We ran HSE06 hybrid DFT on the oxygen vacancy with added NH near the interface of orthorhombic Hf0.5Zr0.5O2(100) on amorphous SiO2 (0.3 Å into the orthorhombic Hf0.5Zr0.5O2 from interface 1) (remark: one site in one model; its depth differs with its charge) and found that its net spin moment (charge state +2) is 0.00 μB. When an N dangling bond (backed by three Ga) with added F near the interface of Si3N4 on the polar faces of GaN (1.0 Å into the GaN from interface 2, the N face, (000-1), of GaN against Si3N4) is calculated with HSE06 hybrid DFT (remark: one site in one model; the passivant doesn't stay bonded at the defect; the defect moves or rebonds away from this site; its depth differs with its charge), the net spin moment (charge state -2) is 0.00 μB, the length of the F atom's shortest bond, to Si (charge state -2) is 1.662 Å and the intrinsic atomic orbital (IAO) charge of the F atom (charge state -2) is -0.56 e. When a complex of one nitrogen vacancy and 2 fluorine atoms near the interface of Si2N2O on Si(001) (0.2 Å into the Si from interface 1) is calculated with HSE06 hybrid DFT (remark: one site in one model), the net spin moment (charge state 0) is 1 μB and the largest Hirshfeld spin of one atom, on Si (charge state 0) is 0.20 μB. We ran HSE06 hybrid DFT on interstitial Na near the interface of SiO2 on Si3N4 (4.8 Å into the amorphous Si3N4 from interface 2, bonded to 1 H + 3 N at charge +1) (remark: one site in one model) and found that its net spin moment (charge state +1) is 0.00 μB, its length of the Na atom's shortest bond, to H (charge state +1) is 2.240 Å and its intrinsic atomic orbital (IAO) charge of the Na atom (charge state +1) is 0.81 e. We ran HSE06 hybrid DFT on interstitial Si near the interface of Si4O5N2 on Si(001) (4.4 Å into the amorphous Si4O5N2 from interface 1, bonded to 1 N + 1 O at charge +2, bonded to 1 H + 1 N + 1 O + 1 Si at charge 0) (remark: one site in one model; the defect moves or rebonds away from this site) and found that its net spin moment (charge state 0) is 0.00 μB, its length of the Si atom's shortest bond, to H (charge state 0) is 1.472 Å and its intrinsic atomic orbital (IAO) charge of the Si atom (charge state 0) is 0.95 e. We ran HSE06 hybrid DFT on an O vacancy with added H near the interface of amorphous HfO2 on amorphous Al2O3 (1.9 Å into the amorphous Al2O3 from interface 1) (remark: one site in one model; the passivant doesn't stay bonded at the defect) and found that its net spin moment (charge state +3) is 0.00 μB, its length of the H atom's shortest bond, to O (charge state +3) is 0.964 Å and its intrinsic atomic orbital (IAO) charge of the H atom (charge state +3) is 0.42 e. When a Si vacancy near the HfO2/Si(001) interface (3.0 Å into the Si from interface 2, the lower (001) face of Si against HfO2, at a site bonded to 4 Si) is calculated with HSE06 hybrid DFT (remark: one site in one model), the net spin moment (charge state +1) is 1 μB, the shortest distance across the vacancy, Si-Si (charge state +1) is 2.59 Å and the largest Hirshfeld spin of one atom, on Si (charge state +1) is 0.48 μB. When an O vacancy near the interface of SiO2 on 4H-SiC(1-100) (0.4 Å into the amorphous SiO2 from interface 1, at a site bonded to 2 Si) is calculated with HSE06 hybrid DFT (remark: one site in one model; its rebonding leaves an atom further out short of a bond; involves a charge that breaks a bond of the interface's own), the net spin moment (charge state -2) is 0.00 μB and the shortest distance across the vacancy, Si-Si (charge state -2) is 3.65 Å. We ran HSE06 hybrid DFT on interstitial-type O defect near the boundary of non-crystalline Al2O3 on non-crystalline InGaZn4O7 (0.3 Å into the amorphous Al2O3 from interface 2, bonded to 3 Al at charge 0, bonded to 3 Al at charge -2) (remark: one site in one model; the defect moves or rebonds away from this site) and found that its net spin moment (charge state 0) is 0.00 μB, its length of the O atom's shortest bond, to Al (charge state 0) is 1.757 Å and its intrinsic atomic orbital (IAO) charge of the O atom (charge state 0) is -0.89 e. We ran HSE06 hybrid DFT on interstitial-type O defect near the boundary of non-crystalline Al2O3 on non-crystalline SiO2 (2.0 Å into the amorphous Al2O3 from interface 1, bonded to 1 Al + 1 O at charge +1, bonded to 3 Al at charge -2) (remark: one site in one model; its depth differs with its charge) and found that its net spin moment (charge state -1) is 1 μB, its length of the O atom's shortest bond, to Al (charge state -1) is 1.826 Å, its intrinsic atomic orbital (IAO) charge of the O atom (charge state -1) is -0.90 e and its largest Hirshfeld spin of one atom, on O (charge state -1) is 0.68 μB. When the hydrogen interstitial (H_i) in the vicinity of the monolayer WSe2/a-Al2O3 interface (3.3 Å into the amorphous Al2O3 from interface 2, bonded to 1 O at charge +1, bonded to 2 Al at charge -1) is calculated with HSE06+D3(BJ) (remark: one site in one model), the net spin moment (charge state -1) is 0.00 μB, the length of the H atom's shortest bond, to Al (charge state -1) is 1.797 Å and the intrinsic atomic orbital (IAO) charge of the H atom (charge state -1) is -0.26 e. We ran HSE06 hybrid DFT on H interstitial near the o-Hf0.5Zr0.5O2(100)/a-Al2O3 interface (2.1 Å into the amorphous Al2O3 from interface 2, bonded to 1 O at charge +1, bonded to 1 Al at charge -1) (remark: one site in one model) and found that its net spin moment (charge state -1) is 0.00 μB, its length of the H atom's shortest bond, to Al (charge state -1) is 1.704 Å and its intrinsic atomic orbital (IAO) charge of the H atom (charge state -1) is -0.30 e. When vanadium on Zr's site in free-standing monolayer ZrNCl (β) is calculated with HSE06 hybrid DFT (remark: such sites, shapes and spins missed their lab check), the net spin moment (charge +1) is 0.0 μB, the distance from the V atom to its nearest neighbour, N (charge +1) is 1.77 Å, the Bader charge of the V atom (charge +1) is 2.04 e, the net spin moment (charge 0) is 1 μB, the distance from the V atom to its nearest neighbour, N (charge 0) is 1.84 Å and the Bader charge of the V atom (charge 0) is 1.95 e. When interstitial O near the Si(111)/SiO2 interface (0.7 Å into the Si from interface 1, bonded to 2 Si at charge 0, bonded to 2 Si at charge -2) is calculated with HSE06 hybrid DFT (remark: one site in one model; its rebonding leaves an atom further out short of a bond), the net spin moment (charge state -1) is 1 μB, the length of the O atom's shortest bond, to Si (charge state -1) is 1.649 Å, the intrinsic atomic orbital (IAO) charge of the O atom (charge state -1) is -0.93 e and the largest Hirshfeld spin of one atom, on Si (charge state -1) is 0.48 μB. When a near-interface oxygen vacancy in the Al2O3/In-terminated InP(001) stack (5.8 Å into the amorphous Al2O3 from interface 2, the lower cation-terminated (001) face of InP against Al2O3, at a site bonded to 3 Al) is calculated with HSE06 hybrid DFT (remark: one site in one model), the net spin moment (charge state 0) is 0.00 μB and the shortest distance across the vacancy, Al-Al (charge state 0) is 2.70 Å. When interstitial rhenium within the layer of free-standing single-layer 2H-WSe2 is calculated with HSE06 hybrid DFT (remark: the same atoms are lower as another defect; such sites, shapes and spins missed their lab check), the net spin moment (charge 0) is 1 μB, the distance from the Re atom to its nearest neighbour, Se (charge 0) is 2.46 Å, the Bader charge of the Re atom (charge 0) is 0.41 e, the net spin moment (charge -1) is 0.0 μB, the distance from the Re atom to its nearest neighbour, W (charge -1) is 2.22 Å and the Bader charge of the Re atom (charge -1) is 0.25 e. We ran RPBE-D3(0) on r2SCAN+rVV10 geometries on single O2 molecule + free-standing monolayer h-BN with a 4-atom pore (an N and its three first neighbours missing) and 6 rim atoms each terminated by one H (at the transition state for passing through) and found that its net spin moment is 2 μB. When nitrogen on the oxygen site with added fluorine near the interface of a-HfO2 on a-In2O3 (5.5 Å into the amorphous In2O3 from interface 1) is calculated with HSE06 hybrid DFT (remark: one site in one model), the net spin moment (charge state +3) is 1 μB and the largest Hirshfeld spin of one atom, on N (charge state +3) is 0.55 μB. We ran HSE06 hybrid DFT on a Ga vacancy near the interface of Si3N4 on the polar faces of Al0.25Ga0.75N (3.2 Å into the Al0.25Ga0.75N from interface 1, the metal face, (0001), of Al0.25Ga0.75N against Si3N4, at a site bonded to 4 N) (remark: one site in one model) and found that its net spin moment (charge state -3) is 0.00 μB and its shortest distance across the vacancy, N-N (charge state -3) is 3.47 Å. We ran HSE06 hybrid DFT on Al on Zr's site near the interface of amorphous ZrO2 on amorphous Al2O3 (1.3 Å into the amorphous ZrO2 from interface 1, at a site bonded to 7 O) (remark: one site in one model) and found that its net spin moment (charge state +2) is 1 μB, its length of the Al atom's shortest bond, to O (charge state +2) is 1.740 Å, its intrinsic atomic orbital (IAO) charge of the Al atom (charge state +2) is 1.31 e and its largest Hirshfeld spin of one atom, on O (charge state +2) is 0.48 μB. When substitutional Ga on the As site near the interface of HfO2 on GaAs(110) (1.1 Å into the GaAs from interface 1, the upper (110) face of GaAs against HfO2, at a site bonded to 3 Ga + 1 Hf) is calculated with HSE06 hybrid DFT (remark: one site in one model), the net spin moment (charge state -1) is 1 μB, the length of the Ga atom's shortest bond, to Ga (charge state -1) is 2.410 Å, the intrinsic atomic orbital (IAO) charge of the Ga atom (charge state -1) is -0.43 e and the largest Hirshfeld spin of one atom, on Ga (charge state -1) is 0.40 μB. When vacant N site near the boundary between non-crystalline Al2O3 and non-crystalline Si3N4 (5.2 Å into the amorphous Si3N4 from interface 2, at a site bonded to 3 Si) is calculated with HSE06 hybrid DFT (remark: one site in one model), the net spin moment (charge state 0) is 1 μB, the shortest distance across the vacancy, Si-Si (charge state 0) is 2.63 Å and the largest Hirshfeld spin of one atom, on Si (charge state 0) is 0.32 μB. We ran HSE06+D3(BJ) on Mo on Al's site near the interface of amorphous Al2O3 on monolayer MoS2 (5.0 Å into the amorphous Al2O3 from interface 1, at a site bonded to 4 O) (remark: one site in one model) and found that its net spin moment (charge state +2) is 1 μB, its length of the Mo atom's shortest bond, to O (charge state +2) is 1.702 Å, its intrinsic atomic orbital (IAO) charge of the Mo atom (charge state +2) is 1.87 e and its largest Hirshfeld spin of one atom, on Mo (charge state +2) is 0.81 μB. When an extra Mg atom in amorphous SiOₓ with x = 1.75 (charge 0, mean over cells) is calculated with r2SCAN meta-GGA (remark: the glass is a bond-switching model), the net spin moment (at the transition state of migration) is 0.0 μB, the distance from Mg to its nearest atom (at the transition state of migration) is 2.19 Å and the strain energy of the glass (at the transition state of migration) is 2.94 eV.